First-principles data

gas-phase protolysis MoCp(CO)2(NO) + HI → MoI(CO)2(NO) + CpH
functional: ωB97X-D3(BJ)
r_Mo–I (new bond in product 1): 2.61 Å
Mayer bond order of the new Mo-I bond in the first product: 0.98
Hirshfeld charge of Mo in the first product: 0.40 e
newly formed H–C bond distance in product 2: 1.11 Å
Mayer bond order between the newly bonded H and C atoms in the second product: 0.92